Calculated properties

MACE-MPA-0 (machine-learned potential) run on MoCr3B4 (Amm2) finished: formation enthalpy = -0.49 eV per atom
PET-MAD-S 1.6 (machine-learned potential) run on MgCd2HgSe4 (Cm), (010) surface, 8.6 Å film finished: surface energy per unit area = 0.36 J/m2
r²SCAN+D4 run on PbSb2O6-type CaSb2O6 (P-31m), (11-20) surface, 8.0 Å film finished: E_vac − E_VBM = 7.45 eV
PBEsol run on TiTaAl6 (C2/m) finished: closest atom–atom distance = 2.684 angstrom